Simulation summary

In4NAs3 [P3m1, no. 156], under uniaxial strain of +2% in the [0001] direction | HSE06 | calculated bandgap energy 0.0 eV
strontium phosphide SrP [P63/mmc, no. 194], wurtzite starting geometry | r2SCAN | formation energy per atom -0.6 eV/atom
PtCu6Ge [P-6m2] | SevenNet-l3i5 (machine-learned potential) | shear modulus (VRH average) 36.15 GPa | aggregate Young's modulus Y (VRH) 100.5 GPa | elastic constant C11 208.4 GPa | elastic constant C12 142.7 GPa | elastic constant C13 115.1 GPa | elastic constant C33 217.1 GPa
Ag2CdSnTeS2Se [Cm, no. 8], under uniaxial strain of +2.4% in the [010] direction | SCAN0 | calculated direct gap E_g,dir 1.576 eV
CaTiCl6 [R-3] | r2SCAN | mean atomic volume 25 Å3/atom
TaRh intermetallic [P21/m, no. 11] | BEEF-vdW | bulk modulus K 224 GPa
ZnGeIn2O5 [P3m1, no. 156] | r²SCAN+rVV10 | volumetric mass density 6.595 g cm⁻³ | mean NN distance 2.174 Å | a-axis lattice constant 3.279 Å | c-axis lattice parameter 12.11 Å | mean distance between the zinc site and the 6 closest atoms 2.202 Å
Mn2FeIr2CoAl2 [P-4m2, no. 115] | PET-OMat-S (machine-learned potential) | shear modulus (VRH average) 94.81 GPa | aggregate Young's modulus Y (VRH) 245.2 GPa | elastic constant C11 349.5 GPa | elastic constant C12 81.98 GPa | elastic constant C13 159.3 GPa | elastic constant C33 275.0 GPa